First-principles data

crystal & space group & functional & result \\
\hline
BiCdO2I & Cmcm & r2SCAN+D4 & DOS effective mass of electrons m_de 0.82 m₀; smallest vertical gap to the next band up among states near the conduction band edge 1.11 eV; lightest principal electron mass 0.35 m₀; maximum directional electron effective mass 2.63 m₀; splitting between the lowest and next conduction bands at the conduction band minimum 1.34 eV; valence-band DOS effective mass 5.81 m₀ \\
La2GeI2 & P-3m1, no. 164 & r2SCAN+rVV10 & DOS effective mass of electrons m_de 1.22 m₀; lightest principal electron mass 0.31 m₀; maximum directional electron effective mass 1.20 m₀; splitting between the lowest and next conduction bands at the conduction band minimum 1.83 eV; valence-band DOS effective mass 6.71 m₀; hole effective mass in the lightest direction 0.86 m₀ \\
Li8As2Te & Immm & r2SCAN & DOS effective mass of electrons m_de 0.64 m₀; lightest principal electron mass 0.32 m₀; maximum directional electron effective mass 0.44 m₀; splitting between the lowest and next conduction bands at the conduction band minimum 1.35 eV; valence-band DOS effective mass 1.45 m₀; hole effective mass in the lightest direction 0.27 m₀ \\
TlFeSe2 & C2/m & r2SCAN & DOS effective mass of electrons m_de 6.57 m₀; lightest principal electron mass 3.25 m₀; maximum directional electron effective mass 7.04 m₀; splitting between the lowest and next conduction bands at the conduction band minimum 0.07 eV; valence-band DOS effective mass 2.43 m₀; hole effective mass in the lightest direction 0.93 m₀ \\
β-NaFeO2-type MgSnN2 & - & r2SCAN & DOS effective mass of electrons m_de 0.19 m₀; lightest principal electron mass 0.18 m₀; maximum directional electron effective mass 0.20 m₀; splitting between the lowest and next conduction bands at the conduction band minimum 2.56 eV; valence-band DOS effective mass 1.64 m₀; hole effective mass in the lightest direction 0.50 m₀ \\
KNaZnO2 & C2/m, no. 12 & r2SCAN & DOS effective mass of electrons m_de 0.37 m₀; lightest principal electron mass 0.34 m₀; maximum directional electron effective mass 0.40 m₀; splitting between the lowest and next conduction bands at the conduction band minimum 3.75 eV; valence-band DOS effective mass 3.84 m₀; hole effective mass in the lightest direction 1.87 m₀ \\
RhPoBr & C2/m, no. 12 & r2SCAN+rVV10 & DOS effective mass of electrons m_de 1.02 m₀; lightest principal electron mass 0.30 m₀; maximum directional electron effective mass 0.57 m₀; splitting between the lowest and next conduction bands at the conduction band minimum 0.55 eV; valence-band DOS effective mass 1.66 m₀; hole effective mass in the lightest direction 0.50 m₀ \\
TlTaS3 & Pnma & r2SCAN & DOS effective mass of electrons m_de 2.06 m₀; lightest principal electron mass 0.35 m₀; maximum directional electron effective mass 4.05 m₀; splitting between the lowest and next conduction bands at the conduction band minimum 0.11 eV; valence-band DOS effective mass 1.62 m₀; hole effective mass in the lightest direction 1.18 m₀ \\